Computed values

Task: estimate the r2SCAN result for ZrMnGe (space group P-62m).
Answer: magnetic moment 1.0 μB per atom